We ran DFT-r2SCAN on a Zr atom occupying a Hf lattice site in HfAsP (space group P4/nmm) (1 out of 8) and found that its electronic density of states near the Fermi level (within about 0.4 eV) is 0.299 states/eV per atom.
We ran DFT (LDA) on an Au atom occupying a Ni lattice site in HfCoNi<sub>4</sub> (space group F-43m) (1 out of 16) and found that its electronic density of states near the Fermi level (within about 0.4 eV) is 1.354 states/eV per atom, its DOS spin polarization near E<sub>F</sub> is -50.57 %, its total magnetization of the cell is 8.333 μ_B and its largest atomic spin magnetic moment is 1.440 μ_B.
We ran LAK on Ta<sub>4</sub>AlC<sub>3</sub> MAX phase and found that its electronic density of states near the Fermi level (within about 0.4 eV) is 0.320 states/eV per atom.
When a neutral Rh vacancy in PdRhSe3 (space group R-3) (30-atom cell) is calculated with DFT-r2SCAN, the electronic density of states near the Fermi level (within about 0.4 eV) is 0.490 states/eV per atom.
We ran DFT-r2SCAN on a neutral vacancy on the S sublattice (next to 2 Nb and 1 Ni) in NiNb<sub>2</sub>S<sub>6</sub> (space group C2/m) (27-atom supercell) and found that its electronic density of states near the Fermi level (within about 0.4 eV) is 0.249 states/eV per atom.
When Ca<sub>3</sub>Cu<sub>4</sub>Si<sub>2</sub> (space group C2/m) is calculated with r2SCAN+rVV10, the electronic density of states near the Fermi level (within about 0.4 eV) is 0.419 states/eV per atom.
When neutral antisite Au on the Ag sublattice (site 1 of 2) in PdAuAg<sub>6</sub> (space group P-6m2) (24-atom supercell) is calculated with DFT-PBEsol, the electronic density of states near the Fermi level (within about 0.4 eV) is 0.281 states/eV per atom.
When a Cd atom occupying a Cu lattice site in B2 PdCu (1 out of 16) is calculated with DFT-r2SCAN (remark: doubtful), the electronic density of states near the Fermi level (within about 0.4 eV) is 0.739 states/eV per atom.
We ran DFT-HSE06 on Ti<sub>4</sub>InN<sub>2</sub>S (space group Amm2) and found that its electronic density of states near the Fermi level (within about 0.4 eV) is 0.397 states/eV per atom.
We ran HSE12s on Sn<sub>4</sub>GeSi<sub>9</sub> (space group Cm) and found that its electronic density of states near the Fermi level (within about 0.4 eV) is 0.138 states/eV per atom.
We ran BEEF-vdW on neutral O in an interstitial position in Hf<sub>3</sub>Cu<sub>2</sub>Zn<sub>9</sub> (space group C2/m) (28-atom supercell) and found that its electronic density of states near the Fermi level (within about 0.4 eV) is 0.392 states/eV per atom.
We ran r2SCAN+D3(BJ)-ATM+SOC on a neutral vacancy on the Ta sublattice (site 2 of 3) in ZrTa<sub>3</sub>Nb<sub>4</sub> (space group P4/mmm) (32-atom supercell) and found that its electronic density of states near the Fermi level (within about 0.4 eV) is 1.226 states/eV per atom.